Simulation summary

Crystal & Symmetry & System & Theory & Remark & Result & expt. \\
\hline
In$_2$GaP$_3$ & P3m1 & biaxial ε$_∥$ = -1%, (0001) plane & GGA-PBE & - & cell volume per atom 24.2 A^3/atom & - \\
Li$_6$In$_5$Al & P3m1 & under 5 GPa & DFT-LDA & - & density of electronic states g(E) within roughly 0.4 eV on either side of the Fermi level 0.144 states/eV per atom & - \\
lanthanum monoxide (LaO) & Fm-3m & at the lattice parameters of NdO & GGA-PBE & - & density of electronic states g(E) within roughly 0.2 eV on either side of the Fermi level 0.478 states/eV per atom; ⟨v$_F$⟩ 7.242 10⁵ m/s & - \\
CsAu$_3$Se$_2$ & P-3m1 & - & GGA-PBEsol & - & K$_0$ 13 GPa & - \\
MoMnP2 & P-3m1 & - & GGA-PBE & - & E$_f$ -0.58 eV atom⁻¹ & - \\
dibismuth triselenide (Bi$_2$Se$_3$) & Pnma & biaxial ε$_∥$ = -1.6%, (010) plane & HSE06@PBE & - & calculated band gap E$_g$ 1.22 eV & unstrained Bi2Se3 (tetradymite type, R-3m): band gap = 0.28 eV \\
TaVCN & R3m & - & GGA-PBE & - & density of electronic states g(E) within roughly 0.2 eV on either side of the Fermi level 0.419 states/eV per atom; ⟨v$_F$⟩ 4.679 10⁵ m/s & - \\
HfNbO4 & P21212 & same cell size and shape as HfTiO4 & r²SCAN & - & density of electronic states g(E) within roughly 0.4 eV on either side of the Fermi level 0.488 states/eV per atom & - \\
lithium gallium disulfide (LiGaS$_2$) & P-3m1 & biaxial ε$_∥$ = -3%, (0001) plane & GGA-PBEsol & without LO-TO splitting & ω$_{max}$(Γ) 379 cm^-1 & - \\
Hf2SrBaO6 & P4/mmm, No. 123 & [010] axis strained uniaxially by -1% & GGA-PBE & - & cell volume per atom 14.4 A^3/atom & - \\
Sn$_4$SSe$_7$ & C2 & - & TPSS & - & electron effective mass 0.27 m0 & - \\
MnAuNiIn & F-43m & - & GGA-PBEsol & - & mass density 11.47 g/cm³; average nearest-neighbor distance 2.715 Å; a 6.269 Å; mean bond length between the Au site and its 8 nearest neighbours 2.715 Å & - \\
VWC & Pmn2$_1$ & uniaxially strained by -0.8% along [100] & r²SCAN & - & density of electronic states g(E) within roughly 0.2 eV on either side of the Fermi level 0.511 states/eV per atom & - \\
Sn$_3$GeSi$_2$N$_8$ & Pm & biaxial ε$_∥$ = -1.2%, (001) plane & PBE+D3 & - & calculated smallest direct gap 1.282 eV & - \\
Ca4P2O & I4/mmm & +2.25% biaxial strain in the (110) plane & GGA-PBE & - & hole effective mass m$_h$* harmonically averaged over directions 0.425 m0 & - \\
Mn$_2$AuPdNi$_4$ & Pmmm & - & r²SCAN & doubtful: it includes the strain energy of another functional's geometry & E$_f$ -0.20 eV atom⁻¹ & - \\
MnFeOS & Pm & - & GGA-PBE & - & E$_f$ -0.77 eV atom⁻¹ & - \\
titanium orthosilicate (TiSiO$_4$) & C2 & uniaxially strained by +4.5% along [001] & revPBE & - & strain energy per atom 5.853 meV/atom; tension-positive uniaxial stress 2.378 GPa & - \\
α-germanium(II) sulfide & - & under 2 GPa & MACE-MPA-0 (machine-learned potential) & - & relative enthalpy (rocksalt structure taken as zero) -48.13 meV/atom & - \\
zirconium(IV) carbide (ZrC) & R3m & - & RPBE & doubtful: it includes the strain energy of another functional's geometry & energy relative to the P63mc (form 1) phase 15.70 meV/atom & - \\
MnCo$_2$Au & Pmm2 & - & GGA-PBEsol & doubtful: it includes the strain energy of another functional's geometry & E$_f$ 0.18 eV atom⁻¹ & - \\
Pb$_2$HfSnO$_6$ & R3m & - & GGA-PBE & - & electron effective mass 0.36 m0 & - \\
TaWB$_2$ & R-3m & - & GGA-PBE & - & a 3.199 Å; c-axis lattice parameter 15.73 Å; mass density 13.80 g/cm³; average nearest-neighbor distance 2.253 Å & - \\
yttrium orthotantalate (YTaO$_4$) & P-4m2 & - & GGA-PBE & doubtful & electron effective mass 0.69 m0 & - \\